Computed values

the study of a defect (r2SCAN+rVV10, against HSE06's band edges) gives substitutional Ge on the As site in alacranite (As8S9) in #13 a defect's formation energy in mid-gap, under the growth that favours it of 0.88 eV.
the study of a defect (r2SCAN, against HSE06's band edges) predicts that a Ni interstitial in Ag2CuAsO4 in #1 has a defect's formation energy in mid-gap, under the growth that favours it of 2.23 eV and an interstitial's formation energy in mid-gap, from its element of 0.36 eV.
the study of a defect (r2SCAN, against HSE06's band edges) predicts that interstitial P in AgInS2 in Pna21 has a defect's formation energy in mid-gap, under the growth that favours it of 2.07 eV and an interstitial's formation energy in mid-gap, from its element of 2.02 eV.
the study of a defect (r2SCAN, against HSE06's band edges) gives Pt on Ge's site in ZnBeGe2N4 in I-4 a defect's formation energy in mid-gap, under the growth that favours it of 7.09 eV and a defect's formation energy in mid-gap on its cheapest site, under the growth that favours it of 7.04 eV.
the study of a defect (r2SCAN, against HSE06's band edges) predicts that Ti on Ta's site in Li2TaNbO6 in R3 has a defect's formation energy in mid-gap, under the growth that favours it of 0.42 eV.
the study of a defect (r2SCAN, against HSE06's band edges) gives substitutional Na on the Cd site in tetragonal cadmium diphosphide a defect's formation energy in mid-gap, under the growth that favours it of 0.85 eV.
the study of a defect (r2SCAN, against HSE06's band edges) gives a Si interstitial in silver copper gallium oxide (AgCuGa2O4) in #187 a defect's formation energy in mid-gap, under the growth that favours it of 7.18 eV.
the study of a defect (r2SCAN+rVV10, against HSE06's band edges) gives substitutional Os on the Sb site in SbS2 in #12 a defect's formation energy in mid-gap, under the growth that favours it of 2.08 eV.
the study of a defect (r2SCAN+rVV10, against HSE06's band edges) gives a Pd interstitial in CdIn4As4Se in #160 a defect's formation energy in mid-gap, under the growth that favours it of 1.39 eV and an interstitial's formation energy in mid-gap, from its element of 0.73 eV.
the study of a defect (r2SCAN+rVV10, against HSE06's band edges) gives a H interstitial in wurtzite-stannite Ag2HgSnS4 a defect's formation energy in mid-gap, under the growth that favours it of 0.81 eV.
the study of a defect (r2SCAN, against HSE06's band edges) gives interstitial O in beta-magnesium molybdate a defect's formation energy in mid-gap, under the growth that favours it of 2.58 eV and an interstitial's formation energy in mid-gap, from its element of 1.48 eV.
the study of a defect (r2SCAN, against HSE06's band edges) gives interstitial N in GeSi3O8 in P3221 a defect's formation energy in mid-gap, under the growth that favours it of 5.02 eV and an interstitial's formation energy in mid-gap, from its element of 3.99 eV.
the study of a defect (r2SCAN+rVV10, against HSE06's band edges) gives substitutional Ni on the In site in indium arsenide a defect's formation energy in mid-gap, under the growth that favours it of 1.72 eV.
the study of a defect (r2SCAN, against HSE06's band edges, with one trapped carrier's self-interaction removed) gives substitutional B on the P site in Mg2PN3 in #36 a defect's formation energy in mid-gap, under the growth that favours it of 1.50 eV.
the study of a defect (r2SCAN, against HSE06's band edges) gives a P interstitial in X2-yttrium orthosilicate in #15 a defect's formation energy in mid-gap, under the growth that favours it of 3.06 eV and an interstitial's formation energy in mid-gap, from its element of 3.06 eV.
the study of a defect (r2SCAN+rVV10, against HSE06's band edges) predicts that interstitial Fe in In3GaSb4 in P-43m has a defect's formation energy in mid-gap, under the growth that favours it of 2.17 eV and an interstitial's formation energy in mid-gap, from its element of 2.13 eV.
the study of a defect (r2SCAN+rVV10, against HSE06's band edges) gives a C interstitial in In5SnSb3Te in #1 a defect's formation energy in mid-gap, under the growth that favours it of 4.11 eV and an interstitial's formation energy in mid-gap, from its element of 4.11 eV.
the study of a defect (r2SCAN, against HSE06's band edges) gives a H interstitial in magnesium oxide a defect's formation energy in mid-gap, under the growth that favours it of 2.66 eV.
the study of a defect (r2SCAN, against HSE06's band edges) gives a N interstitial in Ca6Ge2O in #14 a defect's formation energy in mid-gap, under the growth that favours it of -1.00 eV and an interstitial's formation energy in mid-gap, from its element of -3.72 eV.
the study of a defect (r2SCAN, against HSE06's band edges) gives a H interstitial in delafossite copper aluminum oxide in #166 a defect's formation energy in mid-gap, under the growth that favours it of 1.84 eV.
the study of a defect (r2SCAN+rVV10, against HSE06's band edges, with one trapped carrier's self-interaction removed) gives substitutional Cu on the Cd site in silver cadmium aluminum telluride (AgCd2AlTe4) in #121 a defect's formation energy in mid-gap, under the growth that favours it of 0.06 eV.
the study of a defect (r2SCAN+rVV10, against HSE06's band edges, with one trapped carrier's self-interaction removed) gives In on Sn's site in SnO in Pmn21 a defect's formation energy in mid-gap, under the growth that favours it of 0.92 eV.
the study of a defect (r2SCAN, against HSE06's band edges) predicts that substitutional Ge on the Sc site in scandium(III) sulfide in #70 has a defect's formation energy in mid-gap, under the growth that favours it of 1.09 eV.
the study of a defect (r2SCAN, against HSE06's band edges, with one trapped carrier's self-interaction removed) gives substitutional Zn on the Ge site in chalcopyrite magnesium germanium arsenide a defect's formation energy in mid-gap, under the growth that favours it of 1.27 eV.